compound  space group  theory  result  experiment
rock salt hafnium nitride  Fm$\bar{3}$m, No. 225  DFT-LDA  formation energy -2.41 eV/atom  formation enthalpy = -88.2 kcal/mol (B1, 298 K)
wurtzite mercury sulfide  P6$_{3}$mc, No. 186  HSE06 hybrid DFT  calculated band gap 0.29 eV  HgS (red HgS, P3121): band gap = 2.1 eV